{"formula": "BaV(PO4)2", "sg": "P-1, No. 2", "xc": "r2SCAN+U", "O 2p orbital occupancy per atom": 5.0, "centroid of the occupied O 2p PDOS (E_VBM = 0) [eV]": -3.70}
{"formula": "Rb3CdMn2Cl9", "sg": "P-3m1, No. 164", "xc": "r2SCAN+U+rVV10", "Rb 4p orbital occupancy per atom": 6.0, "centroid of the occupied Rb 4p PDOS (E_VBM = 0) [eV]": -9.15, "Cd 4d orbital occupancy per atom": 10, "centroid of the occupied Cd 4d PDOS (E_VBM = 0) [eV]": -7.17, "Mn 3d orbital occupancy per atom": 5.2, "centroid of the occupied Mn 3d PDOS (E_VBM = 0) [eV]": -2.57}
{"formula": "CaMgS2", "sg": "R-3m, No. 166", "xc": "r²SCAN", "S 3p orbital occupancy per atom": 5.4, "centroid of the occupied S 3p PDOS (E_VBM = 0) [eV]": -1.77}
{"formula": "C6H11NO", "sg": "C2/c, No. 15", "xc": "r2SCAN+rVV10", "C 2p orbital occupancy per atom": 2.9, "centroid of the occupied C 2p PDOS (E_VBM = 0) [eV]": -4.43, "H 1s orbital occupancy per atom": 0.7, "centroid of the occupied H 1s PDOS (E_VBM = 0) [eV]": -4.68, "O 2p orbital occupancy per atom": 4.7, "centroid of the occupied O 2p PDOS (E_VBM = 0) [eV]": -2.57}
{"formula": "Rb4Ce3ScSe8", "sg": "R-3m", "xc": "r2SCAN+rVV10", "Rb 4p orbital occupancy per atom": 6.0, "centroid of the occupied Rb 4p PDOS (E_VBM = 0) [eV]": -11.82, "Ce 5d orbital occupancy per atom": 1.7, "Ce 4f orbital occupancy per atom": 1.2, "centroid of the occupied Ce 4f PDOS (E_VBM = 0) [eV]": -0.26, "Sc 3d orbital occupancy per atom": 1.5}
{"formula": "Sr2AgIn3Ga4", "sg": "P-4m2, No. 115", "xc": "r²SCAN", "Ga 4s orbital occupancy per atom": 1.2, "occupied Ga 4s band centre relative to E_F [eV]": -6.32, "Ga 4p orbital occupancy per atom": 2.4, "occupied Ga 4p band centre relative to E_F [eV]": -2.81}
{"formula": "SrSn(AsO4)2", "sg": "P-3, No. 147", "xc": "r²SCAN", "As 4p orbital occupancy per atom": 1.2, "centroid of the occupied As 4p PDOS (E_VBM = 0) [eV]": -4.57, "O 2p orbital occupancy per atom": 5.0, "centroid of the occupied O 2p PDOS (E_VBM = 0) [eV]": -2.33}
{"formula": "Pd2MnAl", "sg": "P4/mmm, No. 123", "xc": "r²SCAN", "Pd 4d orbital occupancy per atom": 9.4, "occupied Pd 4d band centre relative to E_F [eV]": -3.93, "Mn 3d orbital occupancy per atom": 5.4, "occupied Mn 3d band centre relative to E_F [eV]": -3.64, "Al 3p orbital occupancy per atom": 2.3, "occupied Al 3p band centre relative to E_F [eV]": -4.26}
{"formula": "Tl2SrMnF6", "sg": "Pmmn, No. 59", "xc": "r2SCAN+U", "Tl 6s orbital occupancy per atom": 1.9, "centroid of the occupied Tl 6s PDOS (E_VBM = 0) [eV]": -3.91, "Tl 6p orbital occupancy per atom": 0.5, "centroid of the occupied Tl 6p PDOS (E_VBM = 0) [eV]": -4.19, "Mn 3d orbital occupancy per atom": 5.1, "centroid of the occupied Mn 3d PDOS (E_VBM = 0) [eV]": -1.68}
{"formula": "Sc2ZrCuO", "sg": "P4/mmm, No. 123", "xc": "r²SCAN", "O 2p orbital occupancy per atom": 4.9, "occupied O 2p band centre relative to E_F [eV]": -7.36}
{"formula": "La6RhBr10", "sg": "P-1, No. 2", "xc": "r2SCAN+rVV10", "La 5d orbital occupancy per atom": 1.8, "centroid of the occupied La 5d PDOS (E_VBM = 0) [eV]": -3.25, "La 4f orbital occupancy per atom": 0.2, "centroid of the occupied La 4f PDOS (E_VBM = 0) [eV]": -3.16, "Rh 4d orbital occupancy per atom": 8.0, "centroid of the occupied Rh 4d PDOS (E_VBM = 0) [eV]": -3.09}
{"formula": "Er2Co3Si5", "sg": "C2/c, No. 15", "xc": "r²SCAN", "Er 5d orbital occupancy per atom": 2.5, "occupied Er 5d band centre relative to E_F [eV]": -3.33, "Co 3d orbital occupancy per atom": 8.0, "occupied Co 3d band centre relative to E_F [eV]": -2.11, "Si 3p orbital occupancy per atom": 2.8, "occupied Si 3p band centre relative to E_F [eV]": -4.12}
{"formula": "NiIrCuGa", "sg": "Pmmm", "xc": "r²SCAN", "Ga 4s orbital occupancy per atom": 1.2, "occupied Ga 4s band centre relative to E_F [eV]": -7.61, "Ga 4p orbital occupancy per atom": 2.4, "occupied Ga 4p band centre relative to E_F [eV]": -4.48}
{"formula": "CaRhGaGe2", "sg": "I-4m2, No. 119", "xc": "r²SCAN", "Ge 4s orbital occupancy per atom": 1.3, "occupied Ge 4s band centre relative to E_F [eV]": -9.36, "Ge 4p orbital occupancy per atom": 3.1, "occupied Ge 4p band centre relative to E_F [eV]": -3.62}
{"formula": "Sn3O4", "sg": "Pbam, No. 55", "xc": "r²SCAN", "Sn 5s orbital occupancy per atom": 1.3, "centroid of the occupied Sn 5s PDOS (E_VBM = 0) [eV]": -5.60, "Sn 5p orbital occupancy per atom": 1.1, "centroid of the occupied Sn 5p PDOS (E_VBM = 0) [eV]": -4.42, "O 2p orbital occupancy per atom": 5.0, "centroid of the occupied O 2p PDOS (E_VBM = 0) [eV]": -4.48}
{"formula": "La3FeO7", "sg": "Cmcm, No. 63", "xc": "r2SCAN+U", "O 2p orbital occupancy per atom": 4.8, "occupied O 2p band centre relative to E_F [eV]": -1.74}
{"formula": "Pb(N3)Cl", "sg": "P21/m, No. 11", "xc": "r²SCAN", "Pb 6s orbital occupancy per atom": 2.0, "centroid of the occupied Pb 6s PDOS (E_VBM = 0) [eV]": -6.22, "Pb 6p orbital occupancy per atom": 1.0, "centroid of the occupied Pb 6p PDOS (E_VBM = 0) [eV]": -3.66, "N 2p orbital occupancy per atom": 3.2, "centroid of the occupied N 2p PDOS (E_VBM = 0) [eV]": -4.53}
{"formula": "YFe3Ge2", "sg": "P63/mmc, No. 194", "xc": "r²SCAN", "Ge 4p orbital occupancy per atom": 3.2, "occupied Ge 4p band centre relative to E_F [eV]": -3.52}
{"formula": "Y8Ge3SbTe4", "sg": "R-3m, No. 166", "xc": "r2SCAN+rVV10", "Y 4d orbital occupancy per atom": 2.0, "Ge 4s orbital occupancy per atom": 1.4, "occupied Ge 4s band centre relative to E_F [eV]": -8.17, "Ge 4p orbital occupancy per atom": 3.3, "occupied Ge 4p band centre relative to E_F [eV]": -1.73, "Sb 5s orbital occupancy per atom": 1.5}
{"formula": "Na2FeCl4", "sg": "Pbam", "xc": "r2SCAN+U", "Fe 3d orbital occupancy per atom": 6.2, "centroid of the occupied Fe 3d PDOS (E_VBM = 0) [eV]": -3.34, "Cl 3p orbital occupancy per atom": 5.7, "centroid of the occupied Cl 3p PDOS (E_VBM = 0) [eV]": -2.41}
{"formula": "Pd4Zn3In", "sg": "R-3m, No. 166", "xc": "r²SCAN", "Pd 4d orbital occupancy per atom": 9.5, "occupied Pd 4d band centre relative to E_F [eV]": -3.28, "Zn 3d orbital occupancy per atom": 10, "occupied Zn 3d band centre relative to E_F [eV]": -7.48, "In 5s orbital occupancy per atom": 1.2, "occupied In 5s band centre relative to E_F [eV]": -6.58}
{"formula": "TaCuZn", "sg": "I4mm, No. 107", "xc": "r²SCAN", "Ta 5d orbital occupancy per atom": 4.4, "occupied Ta 5d band centre relative to E_F [eV]": -2.09, "Cu 3d orbital occupancy per atom": 9.7, "occupied Cu 3d band centre relative to E_F [eV]": -3.30, "Zn 3d orbital occupancy per atom": 9.9, "occupied Zn 3d band centre relative to E_F [eV]": -7.38}
{"formula": "Hf3Fe2Pd2As4", "sg": "Pm, No. 6", "xc": "r²SCAN", "Hf 5d orbital occupancy per atom": 3.1, "occupied Hf 5d band centre relative to E_F [eV]": -3.24, "Fe 3d orbital occupancy per atom": 6.8, "occupied Fe 3d band centre relative to E_F [eV]": -2.75, "Pd 4d orbital occupancy per atom": 9.2, "occupied Pd 4d band centre relative to E_F [eV]": -3.78}
{"formula": "Ba6PS2At3", "sg": "C2/m, No. 12", "xc": "r2SCAN+rVV10", "At 6p orbital occupancy per atom": 5.7, "occupied At 6p band centre relative to E_F [eV]": -5.07}